Computed values

## FeTi2O5 [Cmcm]
r2SCAN+U results
gap slope with pressure: -5.8 meV/GPa
calculated gap slope with log volume: 1.07 eV
calculated least direct gap slope with log volume: 0.71 eV
log moment slope with log volume: 0.03
hydrostatic bulk modulus: 184 GPa

## monoclinic K4V2O7 [#12]
GW (G0W0@r2SCAN) results
quasiparticle weight at valence top: 0.75
quasiparticle weight at conduction bottom: 0.76